{"formula": "rock-salt YSe", "sg": "Fm-3m", "case": "As substituting for Se, 1 in 27", "xc": "PBEsol", "density of states within about 0.4 eV of the Fermi energy [states/eV per atom]": 0.440}
{"formula": "Ti5Sn2", "sg": "C2/m", "case": "V substituting for Ti (site 1 of 3), 1 in 20", "xc": "r2SCAN+D3(BJ)", "density of states within about 0.4 eV of the Fermi energy [states/eV per atom]": 0.804, "spin polarisation near the Fermi level [%]": 2.87, "M_tot per cell [μ_B]": 1.21, "largest atomic spin magnetic moment [μ_B]": 2.176}
{"formula": "β-tantalum heminitride", "case": "strontium at the tantalum position (Sr_Ta), substitution level 1/18", "xc": "HSE06", "density of states within about 0.4 eV of the Fermi energy [states/eV per atom]": 0.248}
{"formula": "Ga2CoIr2FeHf2", "sg": "P-4m2", "xc": "WC", "density of states within about 0.4 eV of the Fermi energy [states/eV per atom]": 0.415, "spin polarisation near the Fermi level [%]": -1.24, "largest atomic spin magnetic moment [μ_B]": 0.920}
{"formula": "Y4AsP2", "sg": "P2_1/m", "xc": "rev-vdW-DF2", "density of states within about 0.4 eV of the Fermi energy [states/eV per atom]": 0.601}
{"formula": "W7Ti", "sg": "P4/mmm", "xc": "HSE06", "density of states within about 0.4 eV of the Fermi energy [states/eV per atom]": 0.344}
{"formula": "Fe6Ge2P", "sg": "P-62m", "xc": "OFR2", "density of states within about 0.4 eV of the Fermi energy [states/eV per atom]": 0.683, "spin polarisation near the Fermi level [%]": -73.64, "largest atomic spin magnetic moment [μ_B]": 2.311}
{"formula": "CsCl-type nickel monoaluminide", "xc": "r2SCAN", "density of states within about 0.4 eV of the Fermi energy [states/eV per atom]": 0.428}
{"formula": "Co5FeZr6", "sg": "Cmmm", "xc": "HISS", "density of states within about 0.4 eV of the Fermi energy [states/eV per atom]": 0.343, "spin polarisation near the Fermi level [%]": 47.22, "largest atomic spin magnetic moment [μ_B]": 2.103}
{"formula": "Al3Ni2Ru3Ti2", "sg": "P4mm", "xc": "HSE06", "density of states within about 0.4 eV of the Fermi energy [states/eV per atom]": 0.214}
{"formula": "Ir6Hf5Mg", "sg": "C2/m", "case": "ruthenium at the iridium position (Ru_Ir) (next to 6 Hf, 4 Ir and 2 Mg), substitution level 1/12", "xc": "SCAN+rVV10", "density of states within about 0.4 eV of the Fermi energy [states/eV per atom]": 0.456}
{"formula": "PdMn3Nb2", "sg": "P6_3/mmc", "case": "silver at the palladium position (Ag_Pd), substitution level 1/6", "xc": "r2SCAN+rVV10+SOC", "remark": "doubtful: the average over energy may be far from the value at the Fermi level itself, and can even change the other way", "density of states within about 0.4 eV of the Fermi energy [states/eV per atom]": 0.867}